Computed values

SrScAu2Ga2 [P-3m1] was studied in DFT-HSE06, where its formation energy equals -0.78 eV per atom.